First-principles data

When the reaction MoO2Cl2 → MoO2Cl2* (between the inhibitors) at a full inhibitor layer of 2,2,6,6-tetramethyl-3,5-heptanedione (enol) (bound by Hthd → C11H19O2* + ½ H2; 1.7 per nm²) on clean TiN (100) facet (1.78 nm² surface unit cell) is calculated with r2SCAN+rVV10 (remark: not checked against measurements; its electronic state is in doubt; the adsorbed precursor is ionized, so this holds only at about one per cell; the top may be a constrained point on the way into the layer), the activation barrier relative to the adsorbed state is 0.21 eV.

We ran rev-vdW-DF2//r2SCAN+rVV10 on the reaction N-H* + RuCp2 → N-Ru(C5H5)* + CpH (RuCp2 = bis(cyclopentadienyl)ruthenium) on β-Si3N4(0001) (surface coverage per nm²: 6.0 Cl, 6.0 NH) (1.50 nm² surface unit cell) (remark: r2SCAN+rVV10 missed its lab check on barriers; a higher saddle may lie on the way) and found that its activation barrier relative to the adsorbed state is 4.73 eV and its energy of the transition state with respect to the separated reactants is 4.33 eV.

We ran ωB97M-V//r2SCAN+rVV10 on the reaction N-H* + Ru(EtCp)2 → N-Ru(EtCp)* + EtCpH (Ru(EtCp)2 = bis(ethylcyclopentadienyl)ruthenium) on aminated (001) facet of monoclinic HfO2 with bridge sites occupied by NH2 at 3.8 groups/nm² and OH at 3.8 groups/nm² (1.06 nm² surface unit cell) (remark: r2SCAN+rVV10 missed its lab check on barriers; crowded by its periodic images; the slab has a lower form) and found that its activation barrier relative to the adsorbed state is 2.84 eV.

We ran optB88-vdW//r2SCAN+rVV10 on the reaction Cl* + Hf(MeCp)2Me(OMe) → OMe* + Hf(MeCp)2MeCl (Hf(MeCp)2Me(OMe) = methoxo(methyl)bis(methylcyclopentadienyl)hafnium) on α-cristobalite SiO2(101) with 4.9 Cl per nm² (1.63 nm² cell) (remark: r2SCAN+rVV10 missed its lab check on barriers; a higher saddle may lie on the way; an unconfirmed saddle) and found that its activation barrier relative to the adsorbed state is 0.87 eV and its energy of the transition state with respect to the separated reactants is 0.00 eV.

We ran optB88-vdW//r2SCAN+rVV10 on the reaction Ge-H* + RuO4 → Ge-(RuO4·H)* on H-capped germanium (100)-(2×1) surface, one H on each atom of the dimers (1.28 nm² surface unit cell) (remark: r2SCAN+rVV10 missed its lab check on barriers; a lower path may exist; an electron probably moves on adsorption; the path was followed in a higher electronic state) and found that its activation barrier relative to the adsorbed state is 0.15 eV.

We ran RPBE//r2SCAN+rVV10 on the reaction Co(CO)3(NO) → Co(CO)2(NO)* + CO* on bare Ru(0001) (1.01 nm² cell) (remark: r2SCAN+rVV10 missed its lab check on barriers; the saddle may be that of another motion) and found that its activation barrier relative to the adsorbed state is -0.08 eV and its energy of the transition state with respect to the separated reactants is -1.49 eV.

We ran optB88-vdW//r2SCAN+rVV10 on the reaction C6H15Si* + H2 → C6H16Si + H* at a full inhibitor layer of butyl(dimethylamino)dimethylsilane (bound by SiMe2(nBu)(NMe2) + H* → SiC6H15* + C2H7N; 2.7 per nm²) on amorphous Al2O3 with 7.2×10¹⁴ OH/cm² (1.11 nm² surface unit cell) (remark: r2SCAN+rVV10 missed its lab check on layers' densities and losses; one patch of a glass that a learned potential made; the slab has a lower form) and found that its activation barrier relative to the adsorbed state is 2.41 eV, its energy of the transition state with respect to the separated reactants is 2.32 eV, its ΔE, separated reactants → adsorbed products is 0.99 eV, its net reaction energy with reactants and products at infinite separation is 1.93 eV and its energy of desorption of the volatile product is 0.94 eV.

When the reaction RuH(chd)(CO)2* + H2 → RuH(chd)(CO)(H2)* + CO on Si(100)-(2×1), with one H on each dimer atom, carrying the product of Ru(chd)(CO)3 → Ru(chd)(CO)2* + CO (1.18 nm² cell) is calculated with rev-vdW-DF2//r2SCAN+rVV10 (remark: not checked against measurements; an unconfirmed saddle; other bonds change too; the saddle may be that of another motion), the activation barrier relative to the adsorbed state is 1.84 eV and the energy of the transition state with respect to the separated reactants is 1.77 eV.

When the reaction Ru(PhEt)(Et-chd) → RuC8H12* + C8H10* (Ru(PhEt)(Et-chd) = (1-ethyl-1,4-cyclohexadiene)(ethylbenzene)ruthenium) on Cu(111) (clean surface) (1.48 nm² surface unit cell) is calculated with RPBE//r2SCAN+rVV10 (remark: r2SCAN+rVV10 missed its lab check on barriers; an approximate top, which may be no true saddle), the activation barrier relative to the adsorbed state is 1.30 eV and the energy of the transition state with respect to the separated reactants is 1.98 eV.